Computed values

[LAK on r²SCAN geometries] InGaZnO₄ (amorphous, low density, 5.24 g/cm³), Zn atom (neighbours O at 1.86 and 2.00 Å; H at 1.64 Å; nearest metal Ga at 2.74 Å; 1.59 Å from the defect) at an O vacancy holding one H (charge 0; as H on metal; the missing O was bonded to 2 Ga and 1 Zn; nearest metals Zn at 1.6 Å, Ga at 1.9 Å, Ga at 2.7 Å, Zn at 2.8 Å and Zn at 3.6 Å) (remark: a learned potential made the glass; this form is never the stable one in HSE06): local s spin magnetization inside the PAW sphere = -0.001 electrons, atomic p spin population (PAW sphere) = 0.035 electrons, local d spin magnetization in the PAW sphere = 0.021 electrons